DFT results

Calculations on NbOCl2 (C2/m, No. 12) with HSE06 yield a computed smallest valence-to-conduction band separation at the same k-point of 1.74 eV and a computed Eg^SOC of 1.64 eV. Calculations on SrHgSn (P63mc) with r²SCAN yield a CIE L* of 85, a colour parameter a* of -2, a b* (CIELAB color) of 5 and a C*ab of 6. Calculations on NaCrTiO4 (Imma, No. 74) with r2SCAN+U yield a conduction-band density-of-states effective mass of 2.6 m₀, a NC (300 K) of 1.1e+20 per cm³, an energy of the next same-spin conduction band above the lowest conduction band of 0.00 eV, a hole effective mass of 10 m₀, a DOS effective mass m*_DOS (holes) of 10 m₀ and a hole effective density of states (Nv) at 300 K of 7.9e+20 per cm³. Calculations on Sc4CuAuC2 (P-6m2) with r²SCAN yield a spectral reflectance R(λ) at 450 nm of 56 %, a spectral reflectance R(λ) at 550 nm of 52 %, a spectral reflectance R(λ) at 633 nm of 49 % and a spectral reflectance R(λ) at 650 nm of 48 %.